{"compound": "Li3Au3HF5", "space_group": "Cm", "method": "r²SCAN+D3(BJ)", "remark": "doubtful: it includes the strain energy of another functional's geometry", "energy of mixing from LiAuH2 and LiAuF2 in the R-3m structure [meV/atom]": -52.56}